crystal	symmetry	case	method	a-axis κph within one 100 nm crystallite [W/(m K)]	b-axis κph within one 100 nm crystallite [W/(m K)]	c-axis κph within one 100 nm crystallite [W/(m K)]
β-nickel oxalate	-	temperature: 600 K	r²SCAN+U	5.4	2.1	2.8
orthorhombic O7SrV3	Pnma, No. 62	temperature: 600 K	r²SCAN+U	1.0	2.3	1.9
LuAlO3	Pnma	at 600 K	r2SCAN	3.7	4.2	3.9
orthorhombic Gd2OSe2	Pnma, No. 62	temperature: 300 K	r2SCAN	0.82	3.7	1.7
monoclinic Ba2O10Ru3	C2/m, No. 12	temperature: 300 K	r2SCAN	1.4	1.3	1.4
Ruddlesden–Popper Ba3O7Sn2	-	temperature: 600 K	r2SCAN	2.6	2.6	1.3
Cu2InGaTe4	I-4	at 300 K	r²SCAN+rVV10	4.0	4.0	3.4
rhombohedral O6Ta3Ti	R-3, No. 148	temperature: 300 K	r²SCAN+U	4.5	4.5	5.9
tetragonal FMnPSr	P4/nmm, No. 129	temperature: 600 K	r2SCAN	3.6	3.6	1.6
CrGeNbO6	P42nm	at 300 K	r²SCAN+U	8.8	8.8	8.0
coesite (SiO2)	C2/c	at 300 K	r2SCAN	6.3	4.5	6.3
La3NiAlS7	P63	at 300 K	r2SCAN	1.0	1.0	1.6
monoclinic O9P2SnSr2	C2/c, No. 15	temperature: 600 K	r2SCAN	1.3	1.0	1.2
black dioptase (copper metasilicate)	-	temperature: 300 K	r2SCAN	4.1	4.1	4.6
triclinic PSSe3Y	P-1, No. 2	temperature: 300 K	r²SCAN+rVV10	2.0	1.5	0.52
monoclinic Cs2Gd6N2Te7	C2/m, No. 12	temperature: 600 K	r²SCAN+rVV10	0.29	0.87	0.32
trigonal O6TeTiZn	P-31c, No. 163	temperature: 600 K	r2SCAN	1.8	1.8	1.5
Sr3V2H2O5	Immm	at 600 K	r2SCAN	2.8	4.0	2.1
monoclinic La2OSe2	P21/c, No. 14	temperature: 600 K	r2SCAN	0.95	1.2	1.1
IrP3O9	P-1	at 300 K	r2SCAN	3.8	3.7	3.8
triclinic CoLu2O14S2Te2	P-1, No. 2	temperature: 300 K	r²SCAN+U	2.2	1.3	1.5
Al4TiO8	C2/m	at 300 K	r2SCAN	6.7	21	8.1
triclinic CrFO3Se	P-1, No. 2	temperature: 600 K	r²SCAN+U	3.2	3.5	3.5
orthorhombic As2K2LiTi	Ibam, No. 72	temperature: 300 K	r²SCAN+rVV10	2.7	1.3	3.9